formula & symmetry & system & method & density of states within about 0.4 eV of the Fermi energy [states/eV per atom] \\
\hline
LaYBiTe & R3m, rhombohedral & bromine substituting for tellurium (Br_Te), 1 in 7 & r2SCAN+D3(BJ) & 0.482 \\